First-principles data

formula & space group & system & functional & remark & result \\
\hline
SiF2* dissociation to SiF* + F* at the (211) surface of iridium & - & - & RPBE//rev-vdW-DF2 & - & activation barrier from the adsorbed reactant 0.94 eV; energy of the transition state relative to the gas-phase reactant -1.94 eV \\
monoclinic HfO2 & - & fluorine-on-oxygen substitution, Wyckoff 4e, neighbour shell 3 × Hf + 1 × O, d_avg = 2.19 Å & r²SCAN & this charge state isn't settled & distance from the F atom to its nearest neighbour, Hf (charge 0) 2.18 Å; displacement of the F atom from the lattice site (charge 0) 0.06 Å; distance from the F atom to its nearest neighbour, Hf (charge -1) 2.11 Å; displacement of the F atom from the lattice site (charge -1) 0.20 Å \\
electron-impact cracking of CHCl gas to CCl⁺ + H + 2e⁻ & - & - & PBE0-D3(BJ)//ωB97X-D3(BJ) & a ground state's spin is unsure & thermochemical threshold energy at 0 K 12.29 eV \\
bulk SiGe (F-43m) in which 0.926% of the silicon sites are occupied by gallium (impurity density 2.2×10²⁰ cm⁻³) & - & ordered-alloy model without spin-orbit coupling, periodic arrangement of neutral dopant atoms, undoped bulk r2SCAN cell dimensions & TASK on r2SCAN geometries & the same calculation in HSE06 missed its lab check & optical effective mass of the holes 0.267 m_e; unscreened plasma energy 1.06 eV \\
hydroxylated α-cristobalite SiO2(101) (single silanols, 4.9 OH/nm²) & - & Mo atom (in C8H18MoN2; bonded to 2 N, and to O of the surface) of the adsorbed product of the step O-Mo(NtBu)2(NMe2)* + H → O-Mo(NtBu)2* + HNMe2 (earlier: Mo(NtBu)2(NMe2)2 binds at O-H and loses NMe2 as HNMe2), at a coverage of 0.61/nm² & PBEsol ΔSCF on r2SCAN+rVV10 geometries & its lab check passed, but had no case like this; its calibration, in a metal, may not carry over; the product may have lower forms; about the mean of a spin-split line; less sure for a transition metal in a compound & core-level Mo 3d5/2 binding energy (from the vacuum level of the adsorbate-free surface, calibrated to one measured line) 235.41 eV \\
Rh2YSi2 & I4/mmm, no. 139 & r²SCAN geometry & HSE06 + Boltzmann transport with a constant mean free path & not checked against measurements & transverse orbital magnetoresistance Δρ/ρ (averaged over three axes, with field times mean free path at 100 T nm) 0.49 %; transverse orbital magnetoresistance Δρ/ρ (averaged over three axes, with field times mean free path at 1000 T nm) 17 %; longitudinal orbital magnetoresistance Δρ/ρ (averaged over three axes, with field times mean free path at 100 T nm) 0.23 %; longitudinal orbital magnetoresistance Δρ/ρ (averaged over three axes, with field times mean free path at 1000 T nm) 10 % \\
CCCHCCHO* + O* -> CCCHCCO* + OH* on Cu (111) & - & - & RPBE//rev-vdW-DF2 & not checked against measurements & reaction energy (each species adsorbed separately) -0.22 eV \\
Si & Fd-3m, no. 227 & Ta interstitial at the interstitial-type Frank partial dislocation, Burgers vector 1/3⟨111⟩, line along ⟨110⟩, fault plane (111), core structure: 5/7 ring, with every atom fourfold, one defect per 15.4 Å of line & HSE06 on r2SCAN geometries & the same calculation in r2SCAN missed its lab check & binding energy to the dislocation (positive if they attract, charge 0) 1.57 eV; binding energy to the dislocation (positive if they attract, charge +1) 1.47 eV \\
Au(H2O)2+ + C2H3O2- = Au(C2H3O2)(H2O) + H2O (aqueous) & - & ligand, in any protonation state: acetate & DLPNO-CCSD(T)/CBS//B3LYP-D4 plus ωB97M-V/SMD solvation with no outer waters & the same calculation in ωB97M-V/SMD missed its lab check; the method's mean absolute error on like measurements is 9.5 log units & log10 of the binding constant at 25 °C 11.3 \\
a-In–Ga–Zn–O with cation ratio In:Ga:Zn = 1:4:1 & - & O atom (bonded to 2 In, 1 Ga and 1 Zn; 3.56 Å from the defect) at an O vacancy (charge 0; the missing O was bonded to 1 In and 2 Ga; nearest metals Ga at 1.3 Å, Ga at 1.6 Å, In at 2.2 Å, In at 3.4 Å and Ga at 3.4 Å) & r²SCAN & such values missed their lab check; a learned potential made the glass & quadrupole coupling C_Q of ¹⁷O -3.16 MHz; field-gradient asymmetry η 0.85 \\
amorphous Al2O3 with 7.2 OH/nm² & - & reaction O-H* + HBpin → O-B(pin)* + H2 (HBpin = pinacolborane), 1.11 nm² supercell & HSE06-D3(BJ)//r2SCAN+rVV10 & not checked against measurements; one patch of a glass that a learned potential made; other bonds change too; the slab has a lower form & reaction energy (from the separated reactants to the adsorbed products) -1.75 eV; reaction energy (from the separated reactants to the separated products) -1.62 eV; desorption energy of the gaseous product 0.12 eV \\
Ag & Fm-3m, no. 225 & isolated [110] wire in vacuum, 0.48 nm in diameter,, longitudinal transport at 300 K, 3 atoms per period & PBEsol + non-self-consistent spin-orbit coupling on rescaled r2SCAN geometries & not checked against measurements & ballistic conductance (Fermi level shifted by -0.2 eV) 2.93 G₀; ballistic conductance (Fermi level shifted by -0.1 eV) 2.99 G₀; ballistic conductance (Fermi level shifted by +0.1 eV) 3.00 G₀; ballistic conductance (Fermi level shifted by +0.2 eV) 3.00 G₀ \\
single NH3 molecule on suspended graphene with a one-ring hexavacancy whose 6 edge carbons are substituted by nitrogen & - & dissociated and chemisorbed & r2SCAN+rVV10 & one such state, which may not be the lowest & distance of its centre of mass from the sheet's mid-plane 0.75 Å; lateral distance of its centre of mass from the defect's centre 1.48 Å; Bader charge of the molecule's atoms together 0.72 e; shortest distance from the molecule's N to the sheet's N 1.42 Å; shortest distance from the molecule's H to the sheet's N 1.03 Å; longest N-H distance between the molecule's formerly bonded atoms 1.818 Å \\
gaseous SnH2(OMe)⁻ & - & singlet, anion of: dihydrido(methoxo)tin & ωB97X-D3(BJ) & - & Hirshfeld charge on the Sn atom -0.14 e; Hirshfeld charge on each lone H on the central Sn -0.19 e; Hirshfeld charge on the methoxo ligand -0.47 e \\
gas-phase oxidative addition Pt(CH3)2(cod) + SiH2Cl2 → PtH(SiHCl2)(CH3)2(cod) & - & cod: 1,5-cyclooctadiene & PBE0-D3(BJ)//ωB97X-D3(BJ) & the same calculation in ωB97M-V missed its lab check on transition metals' reaction enthalpies & reaction enthalpy at 298 K -22.1 kJ/mol \\
gas-phase dissociative electron attachment e⁻ + EtCOMe → CH3CH2CO + CH3⁻ & - & parent molecule: 2-butanone & CCSD(T)//ωB97X-D3(BJ) & not checked against measurements & thermochemical threshold energy at 0 K 3.51 eV \\
W(110) (clean surface) & - & reaction HfCp(NMe2)3 → Hf(C5H5)(NMe2)2* + NMe2* (HfCp(NMe2)3 = (cyclopentadienyl)tris(dimethylamido)hafnium) at a full inhibitor layer of isopropanol (bound by iPrOH → C3H7O* + ½ H2; 4.0 per nm²), less one molecule per cell,, cell footprint 1.48 nm², gas pressure set to 10 Pa & transition-state theory on rev-vdW-DF2//r2SCAN+rVV10 & not checked against measurements; a product has no bond to the surface, and might desorb; an unconfirmed saddle; the inhibitors move aside, over an unknown barrier; the product can fall back, so it assumes a further step that takes 1 s; with estimated vibrations & log10 of the net rate per site in s⁻¹, ignoring competing reactions (150 °C) -30.8; log10 of the net rate per site in s⁻¹, ignoring competing reactions (250 °C) -28.6; log10 of the net rate per site in s⁻¹, ignoring competing reactions (350 °C) -27.2 \\
amorphous Si3N4 surface with 4.3 NH2 nm⁻² and 4.3 NH nm⁻² & - & reaction N-H* + Ru(EtCp)2 → N-Ru(EtCp)* + EtCpH (Ru(EtCp)2 = bis(ethylcyclopentadienyl)ruthenium) at a full inhibitor layer of CF3COOH (bound by CF3COOH + NH2* → C2O2F3* + NH3; 3.4 per nm²), cell footprint 1.16 nm², gas pressure set to 10 Pa & transition-state theory on ωB97M-V//r2SCAN+rVV10 & not checked against measurements; its edge-sharing tetrahedra may be unusually reactive; one patch of a glass that a learned potential made; the slab has a lower form; with estimated vibrations & Arrhenius activation energy of the reaction from the adsorbed state (250 °C) 4.19 eV; log10 of the rate constant of the reaction from the adsorbed state in s⁻¹ (250 °C) -27.4; log10 of the reverse rate constant in s⁻¹ (250 °C) 1.8; log10 of the rate constant of desorption of the gaseous product in s⁻¹ (250 °C) 12.2; log10 of the reaction probability per collision (250 °C) -38.8 \\
gaseous GaH3(NHMe2) & - & name: (dimethylamine)trihydridogallium & ωB97M-V//ωB97X-D3(BJ) & the ion is at best metastable & Ga 4p share of the extra electron's orbital in the fragmented anion 80 %; Ga 4s share of the extra electron's orbital in the fragmented anion 10 %; H 1s share of the extra electron's orbital in the fragmented anion 8 %; root-mean-square radius of the extra electron's orbital in the fragmented anion 2.1 Å \\
As DB with one Al, one Ga and one In back bond near the Al2O3/As-terminated In0.5Ga0.5As(001) interface & - & 1.1 Å into the In0.5Ga0.5As from interface 1, the upper As-terminated (001) face of In0.5Ga0.5As against Al2O3, total charge 0, reaction: among the atoms of As• + H2O, a step that breaks O-H and forms As-H & RPBE & one path at one site in one model; a more direct path may be much lower; may include a change elsewhere in the stack; not checked against measurements & forward barrier 0.32 eV \\
gas-phase reaction e + OsI4 → OsI3 + I⁺ + 2e & - & - & CCSD(T)//ωB97X-D3(BJ) & not checked against measurements; includes a large, rough spin-orbit shift & thermochemical threshold energy at 0 K 12.34 eV \\
the gas-phase reaction Hf(OMe)4(PMe3) → Hf(OMe)4 + PMe3 & - & - & a collision-limit estimate on ωB97M(2)//PBE0-D3(BJ) & not checked against measurements & log10 of an upper bound on the high-pressure rate constant in s⁻¹ (200 °C) 11.9; log10 of an upper bound on the high-pressure rate constant in s⁻¹ (300 °C) 12.9 \\
gas-phase reaction [Pb(NEtMe)2]2 → 2 Pb(NEtMe)2 & - & - & PBE0-D3(BJ) & not checked against measurements & dissociation enthalpy at 298 K 133.2 kJ/mol; reaction entropy at 298 K and 1 bar 210 J/(mol K) \\
CrO2Cl2 + CH3OH → CrO(CH3O)(OH)Cl2 (addition, gas phase) & - & - & ωB97X-D3(BJ) & - & Hirshfeld charge on the Cr in the product 0.71 e \\
wurtzite ZnO & P63mc, no. 186 & silver-on-zinc substitution & r²SCAN & - & Bader charge of the Ag atom (defect charge -1) 0.54 e \\
amorphous InGaZnO4 of low density (4.75 g/cm³) & - & O atom (bonded to 2 In and 1 Ga at 1.93 to 2.10 Å), defect-free, quenched sample 3 & HSE06 on r2SCAN geometries & such values missed their lab check; a learned potential made the glass & quadrupole coupling C_Q of ¹⁷O 5.69 MHz \\
polar orthorhombic (Pca21) Hf0.5Zr0.5O2 with Gd on 3.12% of the cation sites and Ta on 3.12% of the cation sites & - & stress-free, one quasi-random Hf15Zr15GdTaO64 cell, uniform polarization reversal with the polar and spacer layers swapping roles & PBEsol & not checked against measurements; another path to the same state is lower & switching barrier 89.2 meV per formula unit \\
perovskite SrHfO3 & - & (001) film at -3% biaxial strain, space group I4/mcm, pseudocubic axes a ≤ b, single domain at 0 K and fixed strain & r2SCAN+rVV10 with PBEsol's Born charges and ε∞ & not checked against measurements & permittivity between fields of ±1 MV/cm (normal to the film) 27.6; polarization induced by 1 MV/cm (normal to the film) 2.36 μC/cm²; energy density stored at 1 MV/cm (normal to the film) 1.17 J/cm³ \\
the gas-phase ion-pair formation e⁻ + AlCl2Br → AlClBr⁺ + Cl⁻ + e⁻ & - & - & ωB97M-V//ωB97X-D3(BJ) & not checked against measurements & thermochemical threshold energy at 0 K 8.99 eV \\
a-In–Ga–Zn–O with cation ratio In:Ga:Zn = 1:2:1 & - & In atom (neighbours O at 2.07, 2.09, 2.14, 2.18 and 2.28 Å; nearest metal Ga at 2.88 Å; 2.44 Å from the defect) at interstitial H (charge +1; as a hydroxyl; nearest metals Zn at 2.4 Å, Ga at 2.4 Å, In at 2.4 Å, Ga at 2.8 Å and In at 2.8 Å) & r2SCAN ΔSCF & not checked against measurements; a learned potential made the glass; without the cell's charged background, about 0.2 eV higher per unit of positive charge & core-level In 3d binding-energy shift (relative to its element's mean in the defect-free film) 0.42 eV \\
perovskite-type SrHfO3 co-doped on the Hf sublattice with 1 Sc and 1 Ta per 8 formula units & - & lowest-energy configuration found, relaxed to zero stress, space group P-1 & HSE06 on r2SCAN+rVV10 geometries & not checked against measurements & computed band gap 5.1 eV \\
hydrogenated amorphous silicon carbonitride (a-SiCN:H, 39 at.% H, Si36N22C28H54 cell) & - & one CO2 molecule, at rest in the deepest energy well of a single cell, centered 2.77 Å from the closest atom of the undisturbed matrix, with a closest contact of 2.52 Å between O and H & r2SCAN+rVV10 & the glass is a bond-switching model; for the intact gas, which may also react with the glass & Bader charge of the molecule -0.04 e; longest bond length in the molecule 1.170 Å; largest displacement of an atom of the glass 0.11 Å; strain energy of the glass 0.01 eV \\